Relaxed structures from a DFT study of an O vacancy near the interface of HfO2/SiO2 on Si0.75Ge0.25(001) strained to Si

They can include metastable forms and reference structures, such as a clean host or a free molecule. Learned potentials proposed many of the starting structures, and made any amorphous part.

A reaction's end (Ge22H6Hf33O130Si100), relaxed in r2SCAN:
291
Lattice="10.8885 0 0 0 10.8885 0 1.0626 -0.3853 38.1647" pbc="T T T"
O 2.876 2.758 0.08
O 8.348 8.125 0.133
Si 4.077 3.861 0.225
Si 9.506 9.269 0.206
Si 1.623 1.746 0.331
Si 2.032 7.059 0.296
Si 4.11 9.386 0.292
Si 7.236 6.977 0.411
Si 7.532 1.801 0.491
Si 9.178 3.569 0.494
Ge 2.863 0.055 1.549
Si 0.281 8.14 1.507
Si 8.548 0.05 1.641
Si 5.711 2.776 1.616
Si 3.103 5.505 1.643
Ge 5.628 8.18 1.646
Ge 8.34 5.388 1.743
Ge 0.104 2.753 1.774
Si 4.335 1.372 2.948
Ge 1.599 4.206 3.009
Si 9.85 6.787 2.972
Si 1.562 9.518 2.981
Ge 7.064 9.609 2.986
Si 6.956 4.087 3.146
Si 4.375 6.8 3.119
Si 9.806 1.288 3.182
Si 5.658 0.04 4.388
Ge 2.978 2.733 4.373
Si 8.39 2.709 4.439
Si 0.247 5.505 4.447
Si 2.957 8.196 4.381
Ge 8.45 8.157 4.366
Si 5.694 5.47 4.527
Si 0.302 10.841 4.48
Si 1.636 1.361 5.819
Si 7.025 1.363 5.77
Si 4.307 4.102 5.802
Si 9.783 4.089 5.794
Si 1.616 6.849 5.77
Si 7.089 6.823 5.842
Si 4.334 9.542 5.783
Si 9.794 9.517 5.793
Si 3.017 0.036 7.183
Ge 8.411 0.002 7.157
Si 0.26 2.727 7.178
Ge 5.665 2.716 7.162
Ge 2.959 5.482 7.182
Si 8.463 5.465 7.191
Ge 0.238 8.145 7.19
Si 5.709 8.191 7.186
Si 4.349 1.365 8.602
Si 9.794 1.364 8.555
Si 1.598 4.1 8.566
Ge 7.057 4.109 8.567
Si 4.374 6.814 8.573
Si 9.782 6.794 8.616
Si 7.068 9.53 8.581
Ge 1.633 9.556 8.57
Si 11.096 -0.012 9.937
Si 3.009 2.791 9.917
Si 5.754 0.027 9.951
Ge 8.416 2.691 9.987
Si 11.154 5.445 9.97
Si 5.697 5.463 9.972
Ge 3.029 8.17 9.996
Si 8.421 8.175 9.964
Si 1.616 1.39 11.146
Si 9.755 4.124 11.314
Si 7.051 6.825 11.322
Si 4.457 9.562 11.322
Si 7.06 1.322 11.437
Si 4.375 4.103 11.381
Si 1.623 6.792 11.361
Si 9.756 9.524 11.385
Ge 3.038 0.116 12.524
Ge 11.118 2.661 12.549
Si 3.053 5.525 12.733
Ge 8.396 5.483 12.748
Si 11.145 8.15 12.722
Si 8.387 -0.067 12.844
Si 5.726 2.727 12.797
Ge 5.781 8.198 12.798
Ge 1.638 4.049 13.895
Si 1.725 9.578 13.859
Si 4.372 1.312 14.117
Si 9.818 1.318 14.055
Si 7.041 4.104 14.207
Si 9.806 6.834 14.167
Si 4.326 6.912 14.209
Ge 7.164 9.451 14.473
Si 0.609 0.171 15.238
Si 2.703 2.48 15.248
Si 8.767 2.946 15.346
Si 10.999 5.171 15.26
Si 3.327 8.766 15.358
Si 5.144 10.39 15.44
Si 5.907 5.765 15.513
O 1.634 1.34 15.739
O 9.898 4.051 15.824
Si 8.409 7.74 15.897
O 7.153 6.68 16.064
H 0.884 5.771 16.366
O 3.046 3.294 16.608
O 11.191 10.234 16.644
O 8.206 2.167 16.679
O 2.506 8.653 16.813
H 5.324 -0.055 16.853
O 5.056 5.428 16.871
H 9.538 10.238 17.507
Si 1.266 9.321 17.631
O 6.424 3.552 17.957
Si 7.816 2.743 18.145
Si 2.528 3.383 18.137
O 9.935 5.946 18.073
O 1.011 4.002 18.234
Si 9.625 7.583 18.179
O 11.156 8.194 18.211
O 8.961 9.806 18.159
Si 5.26 4.639 18.259
O 9.162 3.509 18.657
O 2.576 1.899 18.762
O 3.782 4.201 18.808
Si 10.431 4.56 18.762
O 1.886 10.232 18.821
H 9.181 10.23 19.007
O 7.37 1.566 19.141
O 5.918 5.539 19.435
Si 1.973 0.725 19.674
O 8.927 7.695 19.714
O 11.335 1.195 20.017
O 6.542 10.132 20.15
O 10.661 4.806 20.338
Si 7.399 0.607 20.424
O 9.001 0.271 20.604
O 2.818 0.553 21.036
Si 6.337 5.18 20.957
Si 10.292 1.029 21.214
O 7.78 4.533 21.248
Si 9.15 7.972 21.299
Hf 5.94 8.808 21.462
O 5.236 4.147 21.589
O 6.317 6.66 21.647
O 10.334 8.936 21.645
O 6.972 1.276 21.814
O 3.21 5.754 21.808
O 9.976 2.428 22.032
Hf 9.682 4.481 21.95
O 4.089 8.237 22.031
O 7.817 8.57 22.149
O 9.277 6.588 22.205
O 2.805 3.136 22.32
Si 3.842 4.361 22.343
O 1.496 7.681 22.29
O 10.913 0.26 22.497
Si 2.963 7.179 22.514
O 5.334 10.283 22.733
Hf 3.09 1.023 22.942
Hf 11.508 9.215 23.24
O 11.247 4.811 23.285
O 2.505 9.947 23.436
Hf 7.539 6.639 23.455
Hf 6.515 0.854 23.704
O 4.842 1.962 23.75
O 1.522 1.802 23.86
O 3.789 4.603 23.998
O 6.425 5.016 23.961
Hf 10.373 1.532 24.121
O 8.814 4.867 24.087
O 8.352 1.978 24.152
O 3.295 7.206 24.189
O 5.833 7.621 24.172
Hf 1.794 3.82 24.314
Hf 4.379 9.189 24.271
O 11.407 7.824 24.792
Hf 10.38 6.027 24.874
O 8.677 7.449 24.924
O 10.584 10.596 24.891
Hf 4.996 5.927 25.126
O 6.161 10.143 25.05
O 3.658 0.329 25.197
Hf 7.456 3.613 25.152
O 10.953 3.07 25.407
O 1.332 5.476 25.605
O 6.532 1.671 25.7
Hf 4.494 2.198 25.878
O 2.665 3.001 26.039
O 5.54 4.011 26.069
Hf 2.104 7.31 26.149
O 3.668 8.762 26.174
O 6.654 6.268 26.469
O 3.712 6.02 26.65
O 8.553 9.764 26.671
O 9.745 5.994 26.751
Hf 6.764 -0.256 26.914
Hf 8.253 7.581 26.924
Hf 10.473 10.41 26.94
O 1.411 0.767 27.001
O 7.953 3.752 27.045
O 1.234 9.11 27.012
Hf 2.973 10.463 27.049
O 9.882 1.446 27.179
Hf 0.898 2.708 27.306
O 4.649 0.87 27.496
O 6.454 8.8 27.707
Hf 6.468 4.907 28.036
O 1.894 6.892 28.213
O 9.93 7.941 28.165
O 7.227 1.126 28.338
O 10.349 3.91 28.346
Hf 8.835 2.491 28.522
O 2.207 3.782 28.463
O 4.87 3.647 28.591
Hf 3.333 5.47 28.635
O 7.982 6.166 28.693
Hf 9.915 5.852 28.896
O 5.183 6.375 28.992
O 2.731 9.707 29.01
O 10.582 10.327 29.026
Hf 11.681 8.506 29.125
Hf 5.564 1.871 29.356
O 0.894 1.864 29.499
Hf 5.737 8.312 29.543
O 7.265 3.468 29.551
O 5.374 10.467 29.802
O 3.698 1.494 30.046
Hf 2.331 2.963 30.348
O 11.028 6.933 30.261
O 9.244 1.872 30.415
O 2.875 5.104 30.526
O 7.354 8.195 30.523
Hf 10.871 0.485 30.733
Hf 3.57 10.345 30.664
O 9.513 4.655 30.889
O 4.371 8.455 31.035
O 0.896 9.354 31.034
O 5.827 2.494 31.386
Hf 7.903 3.237 31.542
O 1.92 0.847 31.754
O 1.034 3.678 31.803
Si 10.554 4.493 32.106
Si 7.687 8.401 32.091
O 3.484 3.375 32.218
O 7.055 4.922 32.229
Hf 11.142 7.861 32.294
O 9.857 0.089 32.426
O 2.372 7.202 32.411
O 9.15 7.844 32.358
O 7.438 9.949 32.461
Hf 2.491 5.175 32.61
Si 4.812 2.592 32.666
O 7.785 1.702 32.781
O 11.213 5.805 32.768
O 3.19 9.828 32.846
O 6.479 7.586 32.911
O 4.24 1.11 33.034
Si 8.385 0.242 33.073
Si 2.727 0.467 33.14
O 4.707 5.936 33.094
Hf 4.033 7.942 33.112
O 9.742 3.575 33.21
Si 6.358 5.932 33.246
O 5.428 3.307 33.997
O 11.186 8.707 34.087
O 1.914 0.772 34.465
O 2.424 5.181 34.572
O 8.249 0.055 34.697
O 7.174 5.834 34.658
Si 9.97 3.424 34.871
O 3.399 7.597 34.968
O 11.498 2.874 35.211
O 8.78 2.495 35.413
O 9.629 4.904 35.412
O 9.25 7.461 35.398
O 3.481 2.537 35.48
Si 5.109 2.788 35.529
Si 10.751 8.125 35.521
Si 1.95 1.953 35.587
Si 8.481 6.051 35.615
Si 2.429 6.43 35.598
Si 7.799 1.228 35.714
O 6.187 1.554 35.665
O 11.809 6.957 35.881
O 5.453 3.783 36.778
O 10.824 9.2 36.77
O 1.868 1.264 37.051
O 2.853 5.863 37.065
O 7.879 5.973 37.122
O 8.131 0.763 37.217
H 10.737 3.624 37.341
H 5.829 9.573 37.252
O 4.063 7.899 37.974

A reaction's end (Ge22H6Hf33O130Si100), relaxed in r2SCAN:
291
Lattice="10.8885 0 0 0 10.8885 0 1.0626 -0.3853 38.1647" pbc="T T T"
O 2.807 2.826 0.075
O 8.272 8.191 0.113
Si 4.022 3.913 0.211
Si 9.447 9.316 0.189
Si 4.026 9.434 0.227
Si 1.572 1.796 0.334
Si 1.968 7.098 0.295
Si 7.179 7.024 0.389
Si 7.482 1.85 0.481
Si 9.117 3.623 0.456
Ge 2.808 0.104 1.509
Si 0.213 8.189 1.477
Si 8.498 0.107 1.618
Si 5.653 2.831 1.582
Si 3.055 5.562 1.627
Ge 5.549 8.238 1.579
Ge 10.924 2.816 1.742
Ge 8.284 5.44 1.708
Si 4.263 1.435 2.897
Si 9.774 6.851 2.929
Si 1.488 9.584 2.932
Ge 6.975 9.677 2.915
Ge 1.52 4.28 2.96
Si 6.885 4.155 3.1
Si 4.31 6.878 3.08
Si 9.737 1.359 3.15
Si 5.579 0.106 4.322
Ge 2.895 2.802 4.301
Ge 8.357 8.228 4.285
Si 2.877 8.269 4.326
Si 0.231 0.022 4.428
Si 8.311 2.78 4.388
Si 0.168 5.577 4.393
Si 5.624 5.544 4.472
Si 1.554 1.445 5.748
Si 6.933 1.436 5.698
Si 4.216 4.176 5.719
Si 9.696 4.172 5.728
Si 1.526 6.93 5.702
Si 4.246 9.625 5.713
Si 9.691 9.59 5.703
Si 7.008 6.913 5.768
Si 2.928 0.125 7.101
Ge 8.316 0.075 7.067
Ge 5.563 2.788 7.074
Si 11.062 2.813 7.095
Ge 2.866 5.555 7.09
Si 8.373 5.558 7.107
Ge 11.012 8.224 7.095
Si 5.618 8.275 7.1
Si 9.688 1.456 8.441
Ge 6.94 4.212 8.444
Ge 1.5 9.662 8.443
Si 4.244 1.456 8.524
Si 1.504 4.19 8.48
Si 4.268 6.904 8.461
Si 9.684 6.881 8.536
Si 6.963 9.622 8.491
Si 10.991 0.102 9.823
Ge 8.306 2.804 9.834
Si 2.903 2.885 9.836
Ge 2.884 8.264 9.829
Si 5.644 0.117 9.859
Si 5.573 5.546 9.854
Si 11.064 5.535 9.88
Si 8.311 8.267 9.864
Si 1.494 1.5 11.059
Si 9.653 4.192 11.179
Si 1.535 6.903 11.245
Si 6.928 6.896 11.183
Si 4.273 9.642 11.153
Si 9.651 9.643 11.245
Si 6.948 1.481 11.285
Si 4.255 4.213 11.294
Ge 2.913 0.209 12.407
Ge 10.991 2.761 12.474
Si 8.29 0.117 12.638
Ge 8.292 5.546 12.578
Ge 5.536 8.226 12.571
Si 11.057 8.282 12.568
Si 5.62 2.85 12.694
Si 2.93 5.631 12.652
Ge 1.461 4.213 13.82
Si 1.601 9.698 13.765
Si 9.677 6.952 13.924
Si 9.7 1.415 13.986
Si 4.217 1.458 13.981
Ge 6.857 9.661 13.995
Si 6.965 4.213 14.098
Si 4.217 6.966 14.162
Si 2.573 2.643 15.133
Si 0.506 0.292 15.184
Si 10.808 5.347 15.187
Si 8.127 8.115 15.222
Si 3.22 8.864 15.225
Si 8.659 3.053 15.279
Si 5 10.523 15.25
Si 5.911 5.886 15.442
O 1.511 1.505 15.645
O 9.74 4.207 15.758
O 7.062 6.994 15.798
H 0.654 5.953 16.317
H 8.807 8.848 16.304
O 3.038 3.46 16.465
O 8.157 2.259 16.624
O 11.138 10.357 16.582
H 5.355 0.003 16.652
O 2.431 8.739 16.687
O 5.375 5.394 16.906
Si 1.203 9.419 17.516
Si 2.653 3.423 18.033
O 11.13 8.272 18.096
Si 7.948 2.644 18.181
O 6.53 3.431 18.252
O 1.143 4.007 18.279
Si 5.437 4.623 18.316
O 10.133 5.897 18.366
O 8.428 7.841 18.396
O 2.714 1.887 18.508
O 9.301 3.428 18.648
O 3.911 4.205 18.727
H 8.073 8.678 18.721
O 1.853 10.282 18.72
Si 9.946 7.44 18.794
Si 10.575 4.431 18.895
O 7.722 1.339 19.098
Si 2.089 0.789 19.496
O 6.025 5.548 19.524
O 0.636 1.379 19.979
O 6.931 9.891 20.097
Si 7.735 0.392 20.409
O 10.072 7.697 20.384
O 10.738 4.556 20.49
O 9.333 0.118 20.708
O 3.043 0.594 20.78
Si 6.297 5.168 21.077
Si 10.599 0.972 21.226
Hf 5.988 8.62 21.35
O 7.817 4.775 21.524
O 4.053 8.197 21.477
O 5.214 4.054 21.574
O 7.16 1.078 21.752
O 3.141 5.744 21.779
Si 9.483 7.899 21.844
O 6.017 6.532 21.89
O 7.864 8.051 22.005
O 10.117 2.28 22.136
Hf 9.763 4.346 22.12
O 1.539 7.833 22.246
O 2.786 3.13 22.253
Si 3.803 4.367 22.298
Si 3.035 7.271 22.335
O 0.638 0.252 22.362
Hf 3.003 1.036 22.693
O 9.653 6.479 22.671
O 10.024 9.114 22.682
O 5.651 9.94 22.747
O 11.314 4.644 23.374
O 2.87 9.989 23.431
Hf 7.562 6.448 23.479
Hf 0.9 9.262 23.486
Hf 6.608 0.715 23.635
O 4.795 1.634 23.668
O 1.67 1.797 23.977
O 3.828 4.561 23.966
O 6.46 4.836 24.045
O 3.446 7.303 23.996
Hf 10.515 1.526 24.183
O 8.449 1.837 24.194
O 8.875 4.686 24.203
O 5.952 7.483 24.345
Hf 1.908 3.786 24.428
Hf 4.54 9.171 24.451
Hf 10.424 6.004 24.855
O 11.545 7.793 24.908
O 8.677 7.314 24.973
O 10.83 10.626 24.962
O 6.345 10.067 25.068
Hf 7.503 3.469 25.236
Hf 5.062 5.82 25.176
O 3.854 0.099 25.484
O 11.021 2.963 25.505
O 6.553 1.576 25.648
O 1.376 5.423 25.632
Hf 4.524 2.036 25.877
O 2.748 2.94 26.125
O 5.571 3.875 26.153
Hf 2.162 7.219 26.278
O 3.735 8.601 26.29
O 6.696 6.164 26.548
O 3.739 5.904 26.675
O 8.693 9.677 26.675
O 9.819 5.946 26.769
Hf 6.946 10.577 26.921
Hf 8.321 7.473 26.952
Hf 10.59 10.348 27.016
O 1.543 0.682 27.135
O 8.003 3.658 27.121
O 1.332 9.044 27.133
Hf 3.079 10.346 27.231
O 9.965 1.36 27.267
Hf 0.98 2.615 27.397
O 4.694 0.94 27.628
O 6.531 8.795 27.741
Hf 6.531 4.838 28.106
O 9.999 7.865 28.224
O 1.935 6.795 28.29
O 7.296 1.073 28.358
O 10.417 3.841 28.386
O 2.263 3.708 28.537
Hf 8.911 2.426 28.594
O 4.909 3.677 28.739
Hf 3.426 5.379 28.709
O 8.056 6.085 28.737
Hf 9.99 5.783 28.927
O 5.236 6.366 29.03
O 10.639 10.26 29.083
Hf 0.835 8.428 29.217
O 2.803 9.59 29.177
Hf 5.61 1.827 29.38
O 0.921 1.799 29.565
O 7.313 3.379 29.601
Hf 5.789 8.287 29.575
O 5.446 10.439 29.858
O 3.746 1.445 30.122
O 11.073 6.848 30.328
Hf 2.363 2.895 30.412
O 9.279 1.802 30.488
O 2.902 5.051 30.583
O 7.404 8.137 30.551
Hf 10.899 0.414 30.809
Hf 3.675 10.318 30.773
O 9.539 4.594 30.904
O 4.476 8.428 31.123
O 11.742 9.288 31.114
O 5.849 2.448 31.43
Hf 7.922 3.174 31.594
O 1.941 0.781 31.804
O 1.047 3.616 31.85
Si 10.567 4.436 32.129
Si 7.704 8.333 32.127
O 7.064 4.873 32.236
O 3.486 3.312 32.276
Hf 11.144 7.787 32.349
O 2.39 7.15 32.442
O 9.155 7.757 32.413
O 9.871 0.045 32.499
O 7.459 9.881 32.498
Si 4.826 2.536 32.694
Hf 2.5 5.121 32.654
O 7.779 1.637 32.826
O 11.223 5.734 32.82
O 6.487 7.524 32.936
O 3.209 9.771 32.911
Si 8.389 0.182 33.12
O 4.256 1.045 33.06
O 4.711 5.873 33.129
Si 2.738 0.408 33.194
O 9.718 3.528 33.218
Hf 4.053 7.88 33.153
Si 6.361 5.871 33.258
O 5.436 3.271 34.015
O 11.194 8.69 34.108
O 1.91 0.728 34.502
O 2.411 5.147 34.616
O 8.218 0.007 34.742
O 7.173 5.775 34.669
Si 9.945 3.39 34.88
O 3.398 7.556 35.006
O 11.477 2.846 35.2
O 8.752 2.466 35.422
O 9.619 4.875 35.416
O 9.244 7.436 35.398
O 3.461 2.517 35.479
Si 5.087 2.775 35.542
Si 10.738 8.115 35.535
Si 1.928 1.939 35.591
Si 8.475 6.025 35.615
Si 2.409 6.406 35.626
Si 7.765 1.203 35.728
O 6.153 1.535 35.698
O 11.794 6.949 35.91
O 5.418 3.802 36.765
O 10.791 9.218 36.755
O 1.823 1.275 37.061
O 2.815 5.843 37.098
O 7.856 5.974 37.114
O 8.092 0.755 37.235
H 5.726 9.615 37.175
H 10.689 3.673 37.307
O 3.964 7.952 37.938

A reaction's end (Ge22H6Hf33O130Si100), relaxed in HSE06:
291
Lattice="10.8885 0 0 0 10.8885 0 1.0626 -0.3853 38.1647" pbc="T T T"
O 2.868 2.748 0.106
Si 4.067 3.848 0.242
O 8.341 8.122 0.159
Si 9.5 9.26 0.221
Si 1.618 1.735 0.345
Si 2.023 7.06 0.302
Si 4.096 9.385 0.308
Si 7.227 6.976 0.423
Si 7.517 1.793 0.511
Si 9.156 3.557 0.518
Si 0.271 8.132 1.521
Ge 2.851 0.049 1.57
Si 5.697 2.767 1.635
Si 3.09 5.5 1.647
Si 8.536 0.041 1.652
Ge 5.613 8.173 1.659
Ge 0.089 2.742 1.784
Ge 8.324 5.382 1.759
Si 4.322 1.366 2.966
Ge 1.584 4.202 3.013
Si 9.839 6.78 2.983
Si 1.545 9.511 2.996
Ge 7.049 9.604 2.996
Si 4.359 6.79 3.13
Si 9.79 1.278 3.193
Si 6.939 4.081 3.16
Si 5.643 0.033 4.399
Ge 2.959 2.729 4.38
Si 8.376 2.703 4.445
Ge 8.435 8.149 4.373
Si 2.942 8.189 4.389
Si 0.231 5.496 4.456
Si 5.677 5.464 4.538
Si 0.286 10.834 4.491
Si 1.618 1.357 5.826
Si 7.009 1.357 5.775
Si 4.288 4.097 5.809
Si 9.766 4.082 5.8
Si 1.599 6.842 5.774
Si 7.073 6.818 5.85
Si 4.317 9.536 5.791
Si 9.775 9.511 5.8
Si 2.999 0.032 7.186
Ge 8.392 -0.003 7.162
Si 0.242 2.721 7.184
Ge 5.646 2.709 7.165
Ge 2.94 5.476 7.186
Si 8.446 5.458 7.194
Ge 0.217 8.138 7.192
Si 5.691 8.185 7.191
Si 4.329 1.36 8.605
Si 9.775 1.359 8.558
Si 1.577 4.095 8.571
Ge 7.038 4.103 8.569
Si 4.357 6.808 8.575
Si 9.761 6.788 8.62
Si 7.047 9.524 8.586
Ge 1.612 9.552 8.569
Si 11.071 -0.021 9.936
Si 2.988 2.787 9.918
Si 5.732 0.024 9.951
Ge 8.397 2.687 9.99
Si 11.136 5.442 9.973
Si 5.677 5.456 9.972
Ge 3.007 8.164 9.992
Si 8.398 8.168 9.966
Si 1.591 1.384 11.136
Si 9.734 4.127 11.315
Si 7.027 6.817 11.321
Si 4.433 9.555 11.314
Si 7.038 1.318 11.438
Si 4.354 4.1 11.38
Si 1.602 6.79 11.363
Si 9.732 9.516 11.383
Ge 3.01 0.105 12.51
Ge 11.095 2.655 12.539
Si 3.039 5.528 12.731
Si 11.122 8.146 12.722
Si 8.36 -0.078 12.837
Si 5.706 2.726 12.795
Ge 8.378 5.487 12.754
Ge 5.751 8.192 12.789
Ge 1.622 4.045 13.878
Si 1.691 9.583 13.856
Si 9.793 1.31 14.038
Si 4.347 1.299 14.093
Si 7.019 4.106 14.208
Si 9.788 6.838 14.18
Si 4.301 6.917 14.216
Ge 7.138 9.429 14.458
Si 0.576 0.179 15.24
Si 2.689 2.471 15.224
Si 10.975 5.154 15.244
Si 8.744 2.931 15.332
Si 3.278 8.766 15.359
Si 5.109 10.374 15.41
Si 5.902 5.781 15.512
O 1.603 1.355 15.709
O 9.871 4.037 15.801
Si 8.393 7.764 15.915
O 7.141 6.7 16.072
H 0.86 5.734 16.36
O 3.067 3.272 16.583
O 11.161 10.263 16.636
O 8.207 2.142 16.682
H 5.281 -0.052 16.82
O 2.454 8.669 16.811
O 5.065 5.423 16.871
H 8.222 0.03 17.255
Si 1.207 9.356 17.619
O 8.123 10.021 17.588
O 6.486 3.588 17.959
Si 7.848 2.744 18.149
Si 2.575 3.342 18.116
O 9.994 5.881 18.095
O 1.063 3.964 18.237
Si 9.643 7.478 18.158
O 11.083 8.238 18.193
H 7.37 10.049 18.188
Si 5.288 4.638 18.255
O 2.623 1.857 18.726
O 9.215 3.464 18.652
O 3.826 4.155 18.79
Si 10.492 4.495 18.78
O 1.844 10.226 18.832
O 7.378 1.57 19.136
O 5.917 5.546 19.437
Si 1.986 0.723 19.665
O 8.931 7.743 19.66
O 11.384 1.263 20.037
O 6.588 10.133 20.099
O 10.698 4.752 20.349
Si 7.457 0.604 20.418
O 9.041 0.299 20.608
O 2.847 0.555 21.017
Si 6.343 5.186 20.956
Si 10.324 1.045 21.206
O 7.783 4.534 21.237
Si 9.156 7.987 21.26
Hf 5.951 8.814 21.43
O 5.242 4.162 21.593
O 6.325 6.669 21.637
O 10.336 8.926 21.661
O 6.985 1.254 21.8
O 3.218 5.766 21.809
Hf 9.685 4.486 21.954
O 4.113 8.241 22.012
O 9.997 2.432 22.05
O 9.262 6.588 22.145
O 7.822 8.574 22.108
O 2.816 3.154 22.32
Si 3.85 4.376 22.344
O 1.522 7.704 22.279
O 10.95 0.268 22.484
Si 2.983 7.196 22.507
O 5.382 10.262 22.723
Hf 3.085 1.037 22.922
Hf 11.528 9.226 23.231
O 11.245 4.826 23.288
Hf 7.551 6.654 23.439
O 2.534 9.959 23.424
Hf 6.531 0.86 23.691
O 4.842 1.943 23.729
O 1.531 1.824 23.85
O 3.8 4.615 23.995
O 6.442 5.034 23.963
Hf 10.388 1.547 24.103
O 8.36 1.994 24.149
O 8.822 4.887 24.07
O 3.316 7.224 24.179
O 5.849 7.626 24.173
Hf 1.801 3.836 24.315
Hf 4.399 9.201 24.266
O 11.424 7.834 24.784
Hf 10.389 6.041 24.873
O 8.692 7.451 24.911
O 10.596 10.616 24.881
O 6.17 10.164 25.049
Hf 5.013 5.935 25.127
O 3.663 0.337 25.203
Hf 7.463 3.627 25.152
O 10.966 3.076 25.402
O 1.34 5.492 25.598
O 6.535 1.691 25.678
Hf 4.499 2.198 25.855
O 2.672 3.011 26.03
O 5.549 4.02 26.063
Hf 2.119 7.324 26.146
O 3.674 8.778 26.164
O 6.664 6.277 26.472
O 3.721 6.038 26.646
O 9.749 6.006 26.747
O 8.57 9.774 26.666
Hf 6.782 -0.243 26.91
Hf 8.268 7.588 26.919
Hf 10.492 10.432 26.931
O 1.424 0.778 27.004
O 7.952 3.761 27.048
O 1.246 9.123 27.012
Hf 2.983 10.473 27.051
O 9.899 1.462 27.188
Hf 0.905 2.717 27.304
O 4.659 0.893 27.487
O 6.477 8.821 27.711
Hf 6.48 4.924 28.039
O 1.906 6.904 28.205
O 9.942 7.94 28.162
O 7.23 1.146 28.327
O 10.355 3.922 28.344
Hf 8.842 2.505 28.523
O 2.216 3.789 28.462
O 4.884 3.675 28.603
Hf 3.343 5.478 28.631
O 7.993 6.181 28.689
Hf 9.926 5.867 28.891
O 5.187 6.397 28.989
O 2.742 9.718 29.015
O 10.596 10.332 29.015
Hf 11.69 8.515 29.12
Hf 5.57 1.887 29.351
O 0.901 1.875 29.508
Hf 5.749 8.332 29.544
O 7.274 3.475 29.555
O 5.378 10.481 29.789
O 3.709 1.509 30.046
Hf 2.339 2.976 30.348
O 11.036 6.943 30.255
O 9.243 1.872 30.408
O 2.875 5.108 30.518
O 7.359 8.219 30.532
Hf 10.873 0.489 30.727
Hf 3.582 10.363 30.666
O 9.527 4.644 30.912
O 4.393 8.482 31.044
O 0.887 9.359 31.029
O 5.84 2.494 31.393
Hf 7.912 3.242 31.547
O 1.929 0.845 31.752
O 1.054 3.688 31.813
Si 10.572 4.492 32.123
Si 7.702 8.414 32.096
O 3.504 3.393 32.208
O 7.066 4.923 32.246
O 9.163 7.855 32.35
Hf 11.151 7.867 32.295
O 9.868 0.101 32.424
O 2.39 7.214 32.412
O 7.456 9.958 32.477
Hf 2.508 5.188 32.608
Si 4.818 2.599 32.666
O 7.808 1.711 32.785
O 11.233 5.813 32.761
O 3.202 9.841 32.847
O 6.502 7.594 32.915
O 4.237 1.121 33.027
Si 8.403 0.252 33.08
Si 2.731 0.474 33.14
O 4.729 5.956 33.099
Hf 4.048 7.954 33.117
O 9.778 3.581 33.238
Si 6.377 5.944 33.254
O 5.421 3.303 34.007
O 11.182 8.704 34.094
O 1.918 0.782 34.462
O 2.441 5.201 34.568
O 8.267 0.066 34.702
O 7.188 5.846 34.666
Si 9.989 3.425 34.897
O 3.417 7.609 34.971
O 11.514 2.876 35.245
O 8.803 2.49 35.427
O 9.63 4.899 35.438
O 9.265 7.453 35.413
O 3.49 2.521 35.496
Si 5.114 2.778 35.538
Si 10.76 8.124 35.531
Si 1.96 1.944 35.602
Si 8.488 6.051 35.631
Si 2.447 6.444 35.597
Si 7.814 1.232 35.722
O 6.203 1.556 35.661
O 11.83 6.968 35.88
O 5.451 3.76 36.797
O 10.824 9.188 36.788
O 1.881 1.243 37.058
O 2.86 5.875 37.066
O 7.878 5.98 37.131
O 8.126 0.772 37.228
H 5.815 9.575 37.27
H 10.705 3.605 37.361
O 4.044 7.908 37.993
